With SevenNet-0 (machine-learned potential), we obtain for Zr2OsCo (R-3m, no. 166) (-3% biaxial strain parallel to (110)) (remark: not the ground state) a strain energy per atom of 15.70 meV per atom and a direction-averaged in-plane stress σ_ip (positive for tension) of -5.167 GPa.
With r2SCAN-L, we obtain for Pb3CdSe4 (P4/mmm, no. 123) (+2% biaxial strain parallel to (100)) a strain energy per atom of 6.293 meV per atom and a direction-averaged in-plane stress σ_ip (positive for tension) of 1.694 GPa.
Calculations on PtAg (R-3m) (+1% biaxial strain in the (0001) plane, other dimensions held) with EAM (force field) yield a strain energy per atom of 3.837 meV per atom and a direction-averaged in-plane stress σ_ip (positive for tension) of 3.756 GPa.
Calculations on Y3InS6 (Cmc21, no. 36) (under uniaxial strain of -2.25% in the [100] direction, other dimensions fixed) with DFT (PBEsol) yield a strain energy per atom of 5.186 meV per atom and a σ (uniaxial, tension positive) of -3.196 GPa.